Computed values

| Formula | Theory | Remark | Thermochemical threshold energy at 0 K [eV] |
|---|---|---|---|
| dissociative attachment of a free electron to CuHF (gas phase, products CuH⁻ and F) | PBE0-D3(BJ)//ωB97X-D3(BJ) | not checked against measurements | 2.85 |